Compound; Symmetry; Case; Theory; Mean atomic volume [Å³/atom]
N4Sn2TaY; P3m1, trigonal; -; r²SCAN+rVV10; 15.3
CaCoCrSe6V; C2/m, monoclinic; -; DFT (r2SCAN); 23.2
C2NiW2; Pmm2, orthorhombic; -; DFT (r2SCAN); 10.5
Gd3Lu5O12; R-3, rhombohedral; -; DFT (r2SCAN); 14.6
Ac2Ni3O9; I23, cubic; -; hybrid DFT (HSE06); 12.4
Au3MoP2; Cm, monoclinic; -; r²SCAN+rVV10; 16.2
BaInScTe4; I-4, tetragonal; -; r²SCAN+rVV10; 38.0
MnFeB; P63mc; -; DFT (PBEsol); 8.8
Ni6O8Pb; Fm-3m, cubic; -; r²SCAN+U; 10.3
Ba3Cu2Ga; C2/m, monoclinic; -; DFT (r2SCAN); 37.7
FeNZr2; P21/m, monoclinic; -; DFT (r2SCAN); 15.2
gallium molybdate; Pbcn, orthorhombic; NSP calculation; r²SCAN+U; 15.9
Ni3O5Ti; P21/m, monoclinic; -; r²SCAN+U; 10.3
KOsBeH7; P321; no spin; DFT (r2SCAN); 10.6
LiNdCu2O4; P4/mmm; -; DFT (r2SCAN); 12.4
O3ScSi; P21/c, monoclinic; -; DFT (r2SCAN); 11.8
MgZn3S4; R-3m; -; DFT (r2SCAN); 16.6
Ca2Cu2Te3; C2/m, monoclinic; NSP calculation; DFT (r2SCAN); 26.8
SrCu2F6; P21/c; -; r²SCAN+rVV10; 12.4
Ba4CuN3; P21/c, monoclinic; -; DFT (r2SCAN); 25.1
Cl6PtW; P-1, triclinic; -; r²SCAN+rVV10; 26.9
Al4LaRhSi2; P4/mmm, tetragonal; -; DFT (r2SCAN); 18.1
Hf3O4; P21, monoclinic; -; DFT (r2SCAN); 12.9
InRu2Sb5; P21, monoclinic; -; r²SCAN+rVV10; 23.8
Mn4TiZr; R3m, rhombohedral; -; DFT (r2SCAN); 15.4
CoRhTe6Zr; Pm, monoclinic; -; r²SCAN+rVV10; 25.5
BOs8Si3Zr4; Pm-3m, cubic; -; DFT (r2SCAN); 14.8
ScNbSe4; P2/c; -; r²SCAN+rVV10; 24.0
Y2ZnGeO6; Pna21; -; DFT (r2SCAN); 12.8
NbMnAs; Pnma; -; DFT (r2SCAN); 15.0
Bi2SiTa3; P1, triclinic; NSP calculation; r²SCAN+rVV10; 23.1
InO4RhSr; Pmn21, orthorhombic; -; DFT (r2SCAN); 12.4